A pair made of a niobium substitutional on hafnium and a silicon substitutional on hafnium in monoclinic hafnium dioxide [P2_1/c] (total magnetic moment 1 μB for q = 0 and 2 μB for q = -1, metastable configuration at q = 0) was studied in HSE (remark: such values missed their lab check), where its relaxation energy (charge 0, from the geometry of charge -1) equals 0.90 eV, its Huang Rhys factor (charge 0, from the geometry of charge -1) equals 16, its effective phonon energy (charge 0, along the 0/-1 configuration coordinate) equals 49 meV, its relaxation energy (charge -1, from the geometry of charge 0) equals 0.87 eV, its Huang Rhys factor (charge -1, from the geometry of charge 0) equals 16 and its effective phonon energy (charge -1, along the 0/-1 configuration coordinate) equals 47 meV.

Within ωB97M-V//ωB97X-D3(BJ), the gas-phase reaction Mo(CO)4(C5H5N) → Mo(CO)4 + C5H5N (py: pyridine) (remark: not checked against measurements) is found to have a bond dissociation energy at 0 K of 1.38 eV.

Within rev-vdW-DF2, BH3 adsorbed on Ru(0001) precovered with 3.1 Me-amd per nm² (1.59 nm² cell, Me-amd: N,N'-dimethylacetamidinate) (remark: this method missed its lab check on clean surfaces) is found to have an adsorption energy (negative if bound) of -2.65 eV.

Within RPBE//r²SCAN+rVV10, the reaction Cd(NH3)* + 2 F* → Cd vacancy + CdF2(NH3)(g) at a top Cd atom (originally bonded to 7 F) on (111) CdF2 surface (in-plane supercell area: 1.50 nm2) (remark: not checked against measurements) is found to have a desorption energy of the etch product of 2.47 eV.

A Si dangling bond (backed by three Si, a centre of the Pb family) near the interface of interface between SiO2 and Si(001) (0.9 Å into the Si from interface 1, total charge 0, reaction: Si-H + H2O → Si-OH + H2) was studied in r²SCAN (remark: one path at one site in one model; the reactants have a lower arrangement; only H's modes are counted; not checked against measurements), where its zero-point correction to the forward barrier (with hydrogen) equals -0.140 eV, its zero-point correction to the forward barrier (with deuterium) equals -0.099 eV, its zero-point correction to the reverse barrier (with hydrogen) equals 0.028 eV, its zero-point correction to the reverse barrier (with deuterium) equals 0.020 eV, its zero-point correction to the reaction energy (with hydrogen) equals -0.168 eV and its zero-point correction to the reaction energy (with deuterium) equals -0.119 eV.

A platinum substitutional on zirconium in monoclinic zirconium oxide (charge -3, spin 1/2, about C1 symmetry, nucleus: O with 3 Zr at 2.03 to 2.25 Å, 5.02 Å from the atom with the most spin) was studied in PBEsol on HSE06 geometries (remark: this charge is never the stable one), where its isotropic ¹⁷O hyperfine coupling a equals -2.27 MHz, its axial ¹⁷O hyperfine coupling b (A∥ = a + 2b) equals -1.16 MHz, its quadrupole coupling eQVzz/h of ¹⁷O equals -0.61 MHz and its net spin on the atom (in its Voronoi cell) equals 0.009 electrons.

Within r²SCAN+rVV10, a surface O atom (bonded to 3 Ga; 0.1 Å above the adsorbate-free surface's top heavy atom) beside reacted TaCl5 (split into Cl4Ta (on Ga and O) and Cl (on Ga)) on bare β-Ga2O3 (010) surface (surface concentration Γ = 0.73 nm⁻²) (remark: the surface is metastable, as it has a lower form; other products may be lower) is found to have a shortest bond length O-Ga of 1.81 Å and a longest bond length O-Ga of 2.05 Å.

the reaction Al(acac)(CH3)* → Al(CH3)* + acac* on Rh(100) (acac: acetylacetonate) was studied in harmonic transition-state theory on RPBE//rev-vdW-DF2, where its log10 of the forward rate constant in s⁻¹ (200 °C) equals 3.1, its log10 of the forward rate constant in s⁻¹ (300 °C) equals 4.9, its log10 of the forward rate constant in s⁻¹ (400 °C) equals 6.2 and its log10 of the backward rate constant in s⁻¹ (300 °C, per site at unit coverages) equals 7.2.

Within r²SCAN, a pair made of an indium substitutional on cadmium and hydrogen at an interstitial site in sphalerite-type cadmium telluride (charge 0, atom: Te with 1 In at 2.83 Å and 3 Cd at 2.86 to 2.87 Å, 2.8 Å from the defect) is found to have a Bader charge of Te (ground state) of -0.60 e and a change in the Bader charge of Te (from the perfect crystal) of 0.00 e.

Within HSE06 on r²SCAN geometries, an O atom (bonded to 1 In, 1 Ga and 1 Zn; 3.96 Å from the defect) at interstitial H (charge +1; as a hydroxyl; nearest metals Zn at 2.3 Å, Ga at 2.4 Å, In at 2.6 Å, Ga at 3.0 Å and In at 3.0 Å) in a-InGaZnO (In:Ga:Zn = 3:2:1) (remark: such values missed their lab check; a learned potential made the glass; the sign means little, as η is near 1) is found to have a quadrupole coupling C_Q of ¹⁷O of -4.07 MHz.

The recoil ejection of Mo from the surface of clean Mo(110) + 1.2 N/nm² (kick along the outward normal to Mo, 10 Mo-Mo and 1 Mo-N bonds to the surface, 1.10 Å below the highest atom, 0.84 nm² cell at 0 K, one trajectory at 9.643 eV recoil) was studied in r²SCAN molecular dynamics, where its rise of the Mo (at 109.72 fs) equals 3.55 Å, its rise of the Mo (at 137.79 fs) equals 4.02 Å, its rise of the Mo (at 177.09 fs) equals 4.51 Å and its rise of the Mo (at 233.23 fs) equals 5.02 Å.

a freestanding Hf0.5Zr0.5O2 membrane with (011) faces and 12 cation layers, derived from the antipolar orthorhombic Pbca polymorph (clean slab, Hf and Zr on alternating planes, indexed to a 10.0 × 5.2 × 5.1 Å bulk cell) was studied in LDA on r²SCAN+rVV10 geometries (remark: not checked against measurements), where its surface energy (mean of both faces) equals 1.98 J/m2, its energy relative to the bulk monoclinic (P21/c) phase equals 402.3 meV per cation, its energy of the crystal that it was cut from relative to the bulk monoclinic (P21/c) phase equals 26.8 meV per cation and its magnitude of the difference between its faces' vacuum levels equals 0.11 eV.

Within RPBE, a 3-atom Zn cluster on W(110), with half a layer of O in threefold hollows (2×1) (lowest form found, unreacted with the surface) (remark: the same calculation in r2SCAN+rVV10 missed its lab check) is found to have a binding energy per atom against isolated adatoms (positive if bound) of 0.18 eV, an energy to detach one atom as an isolated adatom of 0.31 eV, an energy per atom relative to the bulk metal of 0.20 eV and a binding energy per atom against free atoms (positive if bound) of 0.54 eV.

the transition state in the aqueous oxidation of the Si-H bond of Si(SiH3)(SnH3)(OH)-H (a cluster model of SiGeSn) by H2O2 (3 further explicit waters, etchant at 1 mol/L, one-step oxidation; at this point: Si-O forms, H-O forms, Si-H breaks and O-O breaks) was studied in B3LYP-D4/C-PCM, where its Si-H distance (bond to the leaving group) equals 1.535 Å, its magnitude of the imaginary frequency equals 472 cm-1, its Si-O distance (forming bond) equals 1.884 Å and its angle between the forming bond and the bond to the leaving group equals 65 degrees.

One Br atom captured by the Al monovacancy in purple gold [Fm-3m] (Br neighboring 4 Au and 6 Al, vacancy creation included, reference states: Br2(g) for added Br, elemental aluminum for removed Al) was studied in PBEsol on rescaled r²SCAN geometries (remark: not checked against measurements), where its solution energy (without zero-point energy) equals 2.06 eV and its solution energy (with zero-point energy from r2SCAN) equals 2.07 eV.

Random substitution of aluminum by tin in aluminum [Fm-3m] (12.0 defects per 100 lattice sites) was studied in r²SCAN on PBEsol geometries, where its rough share of the projected density of states at the Fermi level (on Al) equals 69 % and its rough share of the projected density of states at the Fermi level (on Sn) equals 31 %.